First-principles data

## Si28B6P4O75 glass (a borophosphosilicate with Si, B and P in the atomic proportions 14:3:2), one NO molecule, TS at the diffusion bottleneck of one supercell, ring containing 4 Si, 1 B, 2 P and 7 O, centred 1.88 Å from the nearest atom of the undistorted network, closest approach N···O 2.33 Å
r2SCAN+rVV10 results
remark: the glass is a bond-switching model; the search can miss sites where the gas takes an electron or reacts
highest harmonic frequency from the guest-only partial Hessian: 1940 cm⁻¹
harmonic vibrational frequency of the guest's 2nd highest mode with the glass atoms frozen: 340 cm⁻¹
3rd highest harmonic normal-mode frequency of the gas species with the glass network fixed: 270 cm⁻¹
4th highest harmonic eigenfrequency of the guest with the glass immobilised: 240 cm⁻¹
5th highest harmonic eigenfrequency of the guest with the glass immobilised: 190 cm⁻¹